Computed values

Compound; Space group; System; Method; Isotropic hyperfine parameter A_iso of ¹⁴N [MHz]; ¹⁴N dipolar HFCC A_dip (A∥ = A_iso + 2A_dip) [MHz]; ¹⁴N nuclear quadrupole coupling constant [MHz]; Spin density integrated over the atom's Voronoi cell [electrons]
wurtzite AlN; P63mc; Fe on Al's site, charge -1, spin 2, about Cs symmetry, nucleus: N with 3 Al at 1.84 Å and 1 Fe at 2.08 Å, 2.08 Å from the atom with the most spin; DD-PBE0 on HSE06 geometries; 2.40; 0.51; -0.23; 0.056